Computed values

At the vdW-DF level, GaAl2P2N (space group Imm2) shows a wavenumber of the lowest-lying optical phonon at the Brillouin zone centre (negative if imaginary) of 108.1 cm-1. At the PET-OMat-S (machine-learned potential) level, La2MnAlO6 (space group P4/mmm) shows a wavenumber of the lowest-lying optical phonon at the Brillouin zone centre (negative if imaginary) of 57.83 cm-1. At the SevenNet-l3i5 (machine-learned potential) level, Ti7CrN8 (space group P-3m1) shows a wavenumber of the lowest-lying optical phonon at the Brillouin zone centre (negative if imaginary) of 39.76 cm-1. At the DFT-PBE level, SnSi2Ge3 (space group I-4m2) shows a wavenumber of the lowest-lying optical phonon at the Brillouin zone centre (negative if imaginary) of 62.70 cm-1.